Relaxed structures from a DFT study of interstitial H in amorphous In-Sn oxide (In:Sn = 5:1)

They can include metastable forms and reference structures, such as a clean host or a free molecule. Learned potentials proposed many of the starting structures, and made any amorphous part.

A periodic cell (HIn50O95Sn10, charge +1), relaxed in r2SCAN:
156
Lattice="12.685 0 0 0 12.685 0 0 0 12.685" pbc="T T T"
O 1.702 2.865 0.153
O 9.941 2.517 0.252
Sn 9.759 9.82 0.296
In 7.338 12.042 0.537
In 8.09 3.409 0.727
O 6.758 6.703 0.779
O 2.266 12.536 0.835
In 8.998 6.454 1.046
In 3.154 7.829 0.954
O 1.117 9.232 1.034
In 1.672 4.787 1.056
O 3.838 5.408 1.081
O 5.357 12.207 1.141
In 10.183 0.676 1.17
O 12.245 4.595 1.178
O 3.635 10.013 1.198
O 7.978 1.221 1.296
O 4.343 2.368 1.265
O 12.256 0.786 1.462
O 6.458 9.367 1.468
O 9.301 11.381 1.503
O 11.147 9.438 1.669
O 9.152 4.61 2.191
In 12.629 7.889 2.161
In 1.938 10.792 2.225
O 6.591 3.63 2.264
In 3.426 0.928 2.37
In 4.508 4.104 2.547
O 10.901 6.74 2.47
O 8.502 7.78 2.634
In 5.241 10.625 2.624
O 1.8 7.007 2.701
Sn 6.468 7.768 2.717
O 4.404 7.933 2.767
In 6.734 1.445 2.944
O 2.221 3.848 2.923
In 11.18 4.682 2.967
H 1.919 2.812 3.092
In 10.735 10.881 3.143
O 10.436 0.281 3.347
O 0.169 11.247 3.444
O 3.539 11.752 3.403
O 6.735 12.075 3.39
O 1.791 1.521 3.471
In 12.549 0.969 3.617
O 4.851 2.051 3.768
In 7.848 4.453 3.861
O 6.548 6.152 3.906
O 11.149 2.854 3.99
O 8.217 2.341 4.122
Sn 9.916 7.706 4.056
Sn 3.071 7.489 4.232
O 12.024 8.42 4.164
O 6.365 9.335 4.205
O 3.932 5.44 4.26
O 2.232 9.449 4.331
O 9.462 9.751 4.296
O 12.54 5.221 4.655
O 9.326 5.728 4.725
In 7.781 10.973 4.736
Sn 9.796 1.439 4.935
In 2.035 4.619 4.884
Sn 0.334 9.956 5.129
In 3.189 11.358 5.411
O 11.74 1.07 5.666
Sn 5.009 2.374 5.689
O 6.434 3.904 5.667
In 5.544 5.872 5.731
O 1.053 3.046 5.843
O 4.363 7.764 5.801
O 8.872 12.556 5.793
O 1.989 6.557 5.857
In 11.742 3.582 5.97
O 11.352 10.819 6.019
O 1.3 11.485 6.047
In 12.451 6.783 6.15
O 10.18 7.766 6.087
O 5.041 10.961 6.13
O 3.596 0.866 6.341
O 3.574 3.556 6.324
In 6.002 9.07 6.372
O 6.38 1.221 6.518
O 9.654 2.757 6.541
O 0.374 8.698 6.657
O 7.86 10.219 6.731
In 9.044 6.078 6.827
O 7.169 7.206 6.82
O 11.043 5.346 6.963
In 9.897 9.651 6.97
In 12.355 12.344 7.134
Sn 2.229 2.185 7.152
In 7.407 2.943 7.444
In 5.049 12.482 7.57
O 4.959 5.787 7.746
In 3.223 7.165 7.659
In 8.5 12.401 7.821
O 8.032 4.774 8.14
O 1.081 0.899 8.179
O 12.213 3.343 8.255
O 5.119 8.624 8.329
O 0.314 6.732 8.437
O 10.795 0.254 8.465
In 10.441 2.288 8.457
O 2.337 8.801 8.593
O 10.908 8.848 8.622
O 5.615 2.718 8.69
Sn 0.285 8.845 8.663
O 3.54 11.62 8.673
O 2.512 3.208 8.833
In 6.456 7.082 8.845
O 6.615 12.222 8.808
O 8.408 1.618 8.867
O 0.131 10.932 8.916
In 11.521 5.327 9.017
In 4.281 4.341 9.131
O 9.189 10.907 9.15
O 3.058 6.083 9.489
O 9.741 6.342 9.495
In 3.907 9.756 9.623
In 1.799 12.164 9.699
In 0.792 2.823 9.935
O 10.072 3.473 10.149
O 7.55 8.544 10.107
In 7.323 10.806 10.194
In 11.029 11.647 10.182
In 6.204 1.472 10.272
In 8.365 4.817 10.31
In 9.712 8.281 10.254
O 6.498 5.811 10.468
In 1.417 6.494 10.606
O 0.401 8.331 10.626
O 0.051 4.82 10.702
O 1.968 1.227 10.867
In 9.104 1.624 11.094
O 5.407 10.296 11.07
O 2.533 10.6 11.073
O 7.473 0.128 11.248
O 4.571 0.678 11.249
O 4.414 3.994 11.185
O 12.125 2.1 11.337
O 7.452 3.002 11.36
O 10.954 9.879 11.371
O 0.177 11.973 11.451
O 10.122 12.662 11.776
In 0.571 9.958 11.857
In 3.569 2.321 12.02
O 4.51 7.694 11.98
In 11.26 3.938 12.117
O 9.28 5.027 12.233
In 5.176 5.7 12.15
In 6.433 8.607 12.169
O 7.949 10.277 12.169
In 4.033 11.54 12.306
O 9.403 7.956 12.36
Sn 0.717 1.008 12.528
O 1.631 6.609 12.671

A periodic cell (HIn50O95Sn10, charge +1), relaxed in HSE06:
156
Lattice="12.685 0 0 0 12.685 0 0 0 12.685" pbc="T T T"
O 1.727 2.839 0.194
O 9.943 2.514 0.253
Sn 9.758 9.824 0.275
In 7.363 12.071 0.475
In 8.104 3.398 0.74
O 6.763 6.689 0.787
O 2.276 12.532 0.844
In 1.678 4.776 1.037
In 3.163 7.82 0.971
O 1.097 9.252 1.029
In 10.204 0.678 1.135
O 3.852 5.371 1.086
In 8.985 6.45 1.051
O 5.407 12.148 1.101
O 12.253 4.595 1.168
O 3.635 9.998 1.207
O 7.976 1.216 1.298
O 4.333 2.345 1.298
O 12.269 0.762 1.443
O 9.321 11.399 1.447
O 6.459 9.331 1.48
O 11.135 9.44 1.649
O 9.161 4.613 2.194
In 12.623 7.923 2.185
In 1.945 10.79 2.214
O 6.605 3.618 2.271
In 3.392 0.934 2.401
O 10.91 6.755 2.485
In 4.525 4.09 2.55
In 5.269 10.631 2.607
O 1.8 7.059 2.704
Sn 6.461 7.747 2.73
O 8.486 7.733 2.661
O 4.405 7.897 2.776
O 2.205 3.871 2.926
In 6.766 1.431 2.969
In 11.191 4.692 2.952
H 1.909 2.875 3.069
In 10.752 10.908 3.087
O 10.435 0.295 3.312
O 0.169 11.207 3.443
O 3.543 11.738 3.39
O 6.721 12.073 3.429
O 1.777 1.524 3.49
In 12.542 0.992 3.593
O 4.877 2.034 3.773
In 7.856 4.456 3.857
O 6.538 6.133 3.923
O 11.174 2.865 3.978
O 8.236 2.349 4.131
Sn 9.912 7.725 4.056
Sn 3.072 7.486 4.239
O 12.018 8.41 4.19
O 6.364 9.326 4.199
O 9.48 9.774 4.203
O 3.922 5.426 4.261
O 2.223 9.435 4.369
O 12.546 5.232 4.65
O 9.326 5.728 4.72
In 7.815 10.95 4.713
Sn 9.822 1.441 4.924
In 2.036 4.614 4.898
Sn 0.304 9.956 5.146
In 3.161 11.296 5.381
O 11.751 1.018 5.612
Sn 4.991 2.359 5.684
O 6.412 3.89 5.692
In 5.524 5.854 5.741
O 4.364 7.745 5.804
O 8.862 12.577 5.776
O 1.031 3.081 5.884
O 1.997 6.555 5.856
In 11.727 3.625 5.958
In 12.479 6.791 6.133
O 10.086 7.811 6.077
O 11.338 10.795 6.072
O 1.289 11.466 6.05
O 4.979 10.917 6.157
O 3.557 3.536 6.303
O 3.585 0.871 6.35
In 6.003 9.057 6.36
O 9.744 2.771 6.505
O 6.341 1.239 6.565
O 0.348 8.693 6.668
O 7.855 10.198 6.686
In 9.033 6.08 6.791
O 7.144 7.179 6.843
O 11.059 5.41 6.954
In 9.881 9.659 7.046
Sn 2.22 2.181 7.145
In 12.346 12.35 7.124
In 7.338 2.973 7.487
In 5.029 12.459 7.552
In 3.225 7.171 7.67
O 4.938 5.774 7.757
In 8.466 12.429 7.79
O 8.102 4.758 8.137
O 1.075 0.901 8.167
O 12.182 3.374 8.276
O 5.119 8.623 8.331
In 10.422 2.304 8.439
O 10.82 0.284 8.475
O 0.338 6.748 8.459
O 2.341 8.815 8.576
Sn 0.288 8.847 8.67
O 10.909 8.814 8.654
O 3.54 11.657 8.708
O 8.394 1.631 8.809
O 5.607 2.75 8.752
O 2.494 3.207 8.819
O 6.605 12.181 8.775
In 6.439 7.085 8.855
O 0.129 10.928 8.925
In 11.549 5.355 9.001
O 9.19 10.924 9.076
In 4.241 4.35 9.154
O 3.04 6.094 9.491
O 9.789 6.303 9.58
In 3.902 9.784 9.595
In 1.787 12.18 9.701
In 0.777 2.827 9.922
O 7.573 8.54 10.1
O 10.043 3.416 10.171
In 7.333 10.782 10.158
In 11.027 11.652 10.162
In 6.19 1.48 10.293
In 8.379 4.811 10.323
In 9.72 8.243 10.281
O 6.517 5.813 10.467
In 1.409 6.5 10.613
O 0.432 8.354 10.631
O 0.046 4.827 10.701
O 1.97 1.24 10.865
O 5.41 10.282 11.046
In 9.1 1.64 11.08
O 2.545 10.62 11.071
O 7.486 0.13 11.194
O 4.393 4.01 11.203
O 4.582 0.695 11.292
O 12.161 2.128 11.364
O 7.448 2.994 11.38
O 10.933 9.889 11.353
O 0.181 11.979 11.449
O 10.126 0.003 11.735
In 0.591 9.978 11.849
In 3.58 2.329 12.05
O 4.53 7.681 12.017
In 11.257 3.938 12.116
O 9.277 5.015 12.25
In 5.19 5.699 12.162
In 6.421 8.623 12.181
O 7.945 10.281 12.15
In 4.044 11.529 12.305
O 9.402 7.958 12.38
Sn 0.737 1.009 12.523
O 1.674 6.591 12.665

A periodic cell (HIn50O95Sn10, charge -1), relaxed in r2SCAN:
156
Lattice="12.685 0 0 0 12.685 0 0 0 12.685" pbc="T T T"
O 1.739 6.649 0.013
O 9.989 2.497 0.264
Sn 9.835 9.741 0.322
O 1.874 2.731 0.415
In 7.49 11.967 0.573
O 2.309 12.643 0.684
In 8.131 3.321 0.793
O 6.737 6.657 0.834
O 12.205 4.758 0.987
In 3.073 8.05 1.038
O 5.542 12.077 1.033
In 1.655 4.867 1.089
In 9.022 6.377 1.126
In 10.229 0.678 1.213
O 4.478 1.998 1.181
O 3.839 5.191 1.157
O 1.136 9.378 1.174
O 3.605 10.122 1.209
O 8.021 1.174 1.382
H 5.187 2.63 1.399
O 12.3 0.811 1.465
O 6.487 9.324 1.522
O 9.424 11.351 1.477
O 11.118 9.344 1.764
O 6.542 3.514 2.214
In 2.686 2.057 2.345
O 9.217 4.541 2.254
In 12.648 7.971 2.288
In 2.001 11.269 2.308
O 10.938 6.696 2.576
In 5.268 10.649 2.586
O 8.487 7.659 2.718
In 4.885 4.72 2.818
O 1.801 7.054 2.757
Sn 6.468 7.76 2.773
O 4.387 7.9 2.814
O 1.416 3.784 2.857
In 11.397 4.623 2.893
In 6.71 1.247 3.069
In 10.755 10.869 3.18
O 6.972 11.854 3.267
O 10.492 0.265 3.379
O 1.772 0.612 3.444
O 0.132 11.058 3.508
O 3.72 11.596 3.506
In 12.527 1.073 3.657
O 3.864 3.09 3.755
O 6.394 5.965 3.781
In 7.947 4.346 3.937
O 8.309 2.269 4.043
O 11.23 2.827 3.957
Sn 9.913 7.648 4.149
O 12.041 8.305 4.333
O 6.449 9.169 4.316
O 9.512 9.687 4.283
O 3.813 5.618 4.41
Sn 3.039 7.552 4.355
O 2.221 9.392 4.599
In 2.04 4.53 4.696
O 12.53 5.186 4.698
O 9.212 5.761 4.831
In 7.827 10.832 4.775
Sn 9.822 1.418 4.968
Sn 5.055 2.153 5.19
Sn 0.312 9.947 5.241
In 3.187 11.318 5.432
O 6.509 3.907 5.575
O 11.758 1.106 5.72
O 1.202 2.995 5.819
In 5.555 5.813 5.835
O 8.874 12.53 5.781
O 1.942 6.52 5.939
O 4.382 7.728 5.915
In 11.835 3.559 5.989
In 12.478 6.795 6.117
O 11.323 10.839 6.124
O 3.599 0.73 6.172
O 10.07 7.796 6.195
O 5.068 10.906 6.195
O 1.296 11.451 6.154
O 9.727 2.835 6.455
O 3.983 3.318 6.472
In 6.002 9.04 6.456
O 6.359 1.207 6.594
O 0.268 8.692 6.777
O 7.874 10.202 6.791
In 9.044 6.046 6.927
O 7.137 7.126 6.876
O 11.089 5.401 6.968
Sn 2.454 2.17 7.106
In 9.925 9.663 7.141
In 12.391 12.39 7.182
In 7.121 2.962 7.479
In 5.04 12.502 7.541
In 3.168 7.117 7.703
O 4.954 5.75 7.824
In 8.359 12.399 7.768
O 1.187 0.961 8.175
O 12.13 3.342 8.213
O 8.009 4.682 8.19
In 10.312 2.32 8.39
O 5.181 8.623 8.42
O 10.901 0.346 8.563
O 0.405 6.742 8.581
O 2.372 8.828 8.592
O 2.45 3.328 8.746
O 3.547 11.639 8.665
O 8.336 1.599 8.82
O 10.938 8.793 8.765
Sn 0.325 8.852 8.759
O 5.582 2.696 8.911
In 6.434 7.037 8.914
O 0.146 10.939 8.944
O 6.565 12.138 8.861
In 11.576 5.347 8.999
O 9.225 10.944 9.082
In 4.245 4.318 9.182
O 9.737 6.237 9.515
O 3.132 6.138 9.588
In 3.94 9.788 9.623
In 1.832 12.178 9.703
In 0.751 2.748 9.778
O 7.619 8.47 10.133
O 10.039 3.394 10.177
In 7.383 10.716 10.201
In 11.052 11.628 10.184
In 6.293 1.323 10.285
In 9.749 8.15 10.342
In 8.304 4.721 10.354
O 6.457 5.764 10.539
In 1.432 6.486 10.644
O 0.074 4.793 10.674
O 0.499 8.378 10.722
O 1.985 1.304 10.826
In 9.16 1.576 11.107
O 5.463 10.239 11.08
O 2.582 10.625 11.074
O 4.58 0.601 11.152
O 7.594 0.021 11.254
O 4.259 4.034 11.255
O 12.208 2.154 11.356
O 7.463 2.897 11.418
O 11.009 9.871 11.411
O 0.221 11.987 11.413
O 10.219 12.663 11.806
In 3.609 2.232 11.937
In 11.227 3.948 12.041
In 0.664 10.007 11.951
O 4.482 7.707 12.118
In 5.088 5.711 12.204
In 6.409 8.593 12.229
O 8.027 10.161 12.189
O 9.213 4.978 12.264
In 4.073 11.573 12.344
O 9.539 7.847 12.43
Sn 0.732 0.99 12.494

A periodic cell (HIn50O95Sn10, charge -1), relaxed in HSE06:
156
Lattice="12.685 0 0 0 12.685 0 0 0 12.685" pbc="T T T"
O 1.763 6.616 0.013
O 9.982 2.495 0.263
Sn 9.817 9.749 0.297
O 1.89 2.705 0.425
In 7.492 12 0.545
O 2.29 12.591 0.642
In 8.136 3.312 0.803
O 6.727 6.675 0.847
O 12.208 4.718 1.008
O 5.548 12.043 0.985
In 1.659 4.841 1.071
In 8.975 6.387 1.115
In 3.06 8.041 1.061
In 10.24 0.673 1.177
O 4.471 1.999 1.178
O 3.859 5.172 1.174
O 1.137 9.373 1.155
O 3.604 10.111 1.187
O 12.301 0.795 1.431
O 8.027 1.167 1.405
H 5.21 2.58 1.417
O 9.422 11.36 1.441
O 6.474 9.315 1.57
O 11.133 9.373 1.709
O 6.555 3.498 2.228
O 9.2 4.563 2.255
In 12.639 8.012 2.315
In 1.992 11.264 2.28
In 2.718 2.074 2.36
O 10.938 6.727 2.585
In 5.251 10.676 2.552
O 8.464 7.622 2.744
O 1.48 3.793 2.847
In 4.885 4.691 2.835
O 1.795 7.109 2.776
Sn 6.454 7.75 2.805
O 4.383 7.897 2.838
In 11.354 4.655 2.89
In 6.784 1.251 3.135
In 10.79 10.887 3.124
O 10.519 0.273 3.345
O 6.933 11.848 3.294
O 1.756 0.614 3.377
O 0.156 10.973 3.495
O 3.681 11.532 3.504
In 12.535 1.124 3.602
O 3.895 3.068 3.783
O 6.375 5.946 3.795
O 11.267 2.846 3.94
In 7.946 4.354 3.946
O 8.371 2.292 4.06
Sn 9.897 7.659 4.153
O 9.54 9.705 4.197
O 3.8 5.606 4.417
Sn 3.047 7.546 4.372
O 12.023 8.291 4.362
O 6.487 9.126 4.354
In 2.023 4.55 4.685
O 12.537 5.186 4.685
O 2.213 9.352 4.682
In 7.856 10.793 4.731
O 9.229 5.754 4.829
Sn 9.876 1.41 4.959
Sn 5.078 2.116 5.2
Sn 0.294 9.935 5.264
In 3.167 11.276 5.43
O 6.533 3.907 5.605
O 11.803 1.074 5.66
O 8.881 12.544 5.742
O 1.227 3.038 5.848
In 5.543 5.79 5.857
O 4.39 7.697 5.925
In 11.854 3.582 5.991
O 1.949 6.516 5.952
In 12.508 6.796 6.095
O 1.284 11.441 6.145
O 3.6 0.712 6.157
O 9.944 7.853 6.182
O 11.322 10.832 6.152
O 5.012 10.86 6.229
O 9.838 2.824 6.435
O 4.042 3.262 6.505
In 6.004 9.022 6.457
O 6.361 1.181 6.657
O 0.232 8.678 6.794
O 7.853 10.231 6.756
In 9.038 6.054 6.909
O 7.116 7.098 6.907
O 11.105 5.462 6.959
Sn 2.476 2.168 7.1
In 9.905 9.697 7.177
In 12.4 12.4 7.168
In 7.077 2.979 7.518
In 5.005 12.469 7.535
In 3.173 7.123 7.717
In 8.232 12.421 7.688
O 4.944 5.739 7.846
O 1.216 0.964 8.147
O 12.119 3.376 8.218
O 8.076 4.652 8.185
In 10.312 2.318 8.388
O 5.166 8.613 8.419
O 11.04 0.412 8.62
O 0.398 6.76 8.625
O 2.36 8.821 8.593
O 2.454 3.308 8.748
O 3.529 11.652 8.683
O 8.343 1.59 8.772
O 10.921 8.803 8.773
Sn 0.311 8.853 8.77
In 6.427 7.053 8.934
O 0.151 10.929 8.944
O 6.52 12.127 8.873
O 5.596 2.736 8.97
In 11.581 5.366 8.993
O 9.211 11.031 9.009
In 4.216 4.328 9.205
O 3.096 6.136 9.585
O 9.761 6.222 9.565
In 3.928 9.8 9.598
In 1.809 12.183 9.694
In 0.739 2.743 9.759
O 7.651 8.506 10.076
O 10.027 3.363 10.186
In 7.399 10.714 10.184
In 11.046 11.642 10.163
In 6.284 1.317 10.291
In 9.745 8.14 10.346
In 8.317 4.719 10.36
O 6.484 5.788 10.554
O 0.054 4.803 10.676
In 1.409 6.495 10.653
O 0.496 8.399 10.735
O 1.982 1.303 10.814
In 9.153 1.587 11.096
O 5.457 10.226 11.054
O 2.584 10.632 11.054
O 7.597 0.024 11.233
O 4.582 0.622 11.172
O 4.254 4.054 11.271
O 12.242 2.178 11.371
O 7.468 2.888 11.428
O 10.941 9.884 11.369
O 0.21 11.98 11.409
O 10.212 12.683 11.777
In 3.61 2.246 11.937
In 0.69 10.024 11.943
In 11.228 3.943 12.047
In 5.098 5.717 12.225
O 4.481 7.698 12.158
O 7.99 10.163 12.195
O 9.206 4.969 12.277
In 6.357 8.643 12.276
In 4.06 11.57 12.319
O 9.515 7.858 12.437
Sn 0.746 0.983 12.479
